Simulation summary

orthorhombic Hf<sub>2</sub>Fe<sub>3</sub>Ga<sub>4</sub> (Fmmm) | r2SCAN with spin–orbit coupling | magnetocrystalline anisotropy constant: 1.12 MJ/m³ | magnetic anisotropy ΔE: 0.31 meV per magnetic atom | anisotropy field: 6.3 T | magnetic hardness parameter: 2.67 | theoretical limit of the magnetic energy product (BH)_max: 39 kJ/m³